Simulation summary

FeOCl-type hafnium chloronitride by r2SCAN+D4 → effective mass of electrons 0.60 m₀
wulfenite (PbMoO4) in I41/a by r²SCAN → effective mass of electrons 1.17 m₀